{"compound": "Mn5Pd", "space_group": "Amm2", "system": "on the lattice of Mn5Co", "method": "PBEsol", "near-Fermi-level density of states (DOS, window half-width ≈ 0.2 eV) [states/eV per atom]": 1.131}
{"compound": "ZnWN2", "space_group": "P6_3mc", "system": "P = 10 GPa", "method": "PBEsol", "near-Fermi-level density of states (DOS, window half-width ≈ 0.2 eV) [states/eV per atom]": 0.031}
{"compound": "CrMn2", "space_group": "Fd-3m", "system": "on the lattice of WMn2", "method": "LDA", "near-Fermi-level density of states (DOS, window half-width ≈ 0.2 eV) [states/eV per atom]": 1.663, "maximum spin magnetic moment on a single atom [μ_B]": 0.000}
{"compound": "BaAl2NbO6", "space_group": "I-42m", "system": "P = 2 GPa", "method": "PBEsol", "near-Fermi-level density of states (DOS, window half-width ≈ 0.2 eV) [states/eV per atom]": 0.579}
{"compound": "CdScAu", "space_group": "P-62m", "method": "r2SCAN+SOC", "near-Fermi-level density of states (DOS, window half-width ≈ 0.2 eV) [states/eV per atom]": 0.661}
{"compound": "Mg3YLu2Rh2Au", "space_group": "Amm2", "method": "PBEsol", "near-Fermi-level density of states (DOS, window half-width ≈ 0.2 eV) [states/eV per atom]": 0.580}
{"compound": "Nb4W5Mo", "space_group": "P4/mmm", "system": "-1.6% [100] uniaxial strain", "method": "r2SCAN", "near-Fermi-level density of states (DOS, window half-width ≈ 0.2 eV) [states/eV per atom]": 0.494, "ΔE vs. the undeformed cell [meV atom⁻¹]": 4.872, "uniaxial stress (tension positive) [GPa]": -5.782}
{"compound": "Pd3CuO", "space_group": "Pm-3m", "method": "r2SCAN", "near-Fermi-level density of states (DOS, window half-width ≈ 0.2 eV) [states/eV per atom]": 0.546}